Simulation summary

With DFT (r2SCAN), we obtain for the (101) surface of EuBi2S4 (Pnma) (ending in Bi over S and 2 S) a vacuum work function of 3.78 eV.
Calculations on a sulfur atom occupying a nitrogen lattice site in baddeleyite-type niobium oxynitride (P2$_{1}$/c, no. 14) with r2SCAN with HSE06 band edges (remark: further charges may be stable) yield a N$_{unpaired}$ (q = +1) of 0.00 and a N$_{unpaired}$ (q = 0) of 1.